Calculations on CaPbTi<sub>2</sub>O<sub>6</sub> (space group #25) with MACE-MPA-0 (machine-learned potential) yield a ΔE<sub>f</sub> of -2.88 eV/atom.

With DFT (PBE), we obtain for Hf2AuCuSi4 (space group P-4m2) (remark: doubtful: it includes the strain energy of another functional's geometry) a ΔE<sub>f</sub> of -0.40 eV/atom.

With MACE-MPA-0 (machine-learned potential), we obtain for La<sub>2</sub>Ni<sub>2</sub>In (space group #127) (+2.25% shear deformation between [100] and [001]) an energy relative to the unstrained structure of 1.244 meV atom⁻¹ and a shear stress σ<sub>s</sub> of 0.778 GPa.

With DFT-LDA, we obtain for InSe (space group #160) ((0001) plane strained biaxially by +0.75%) (remark: doubtful: the gap is so narrow that the bands may be crossed or inverted) a computed E<sub>gap</sub> of 0.05 eV. In experiments on unstrained InSe (γ, R3m), the band gap is 1.29 eV.